We ran r2SCAN on V24Si24SbAs22Te (#99) and found that its atomic volume is 14.4 Å³ per atom.
When Hf8N5 (#115) is calculated with r2SCAN, the atomic volume is 14.2 Å³ per atom.